Computed values

| Compound | Space group | Case | Functional | Remark | ⁶⁹Ga principal hyperfine coupling constant (smallest in magnitude) [MHz] | Intermediate-magnitude principal value of the ⁶⁹Ga hyperfine tensor [MHz] | ⁶⁹Ga principal hyperfine coupling constant (largest in magnitude) [MHz] |
|---|---|---|---|---|---|---|---|
| wurtzite GaN | P63mc | Mn on Ga's site next to a vacancy of Ga, charge +1, spin 2, about C1 symmetry, nucleus: Ga with 4 N at 1.93 to 1.96 Å, 6.11 Å from the atom with the most spin | hybrid DFT (HSE06) | a state with opposed spins is lower; the ground state is unsure; the isotropic part lacks core polarization | -24.2 | -24.7 | -25.2 |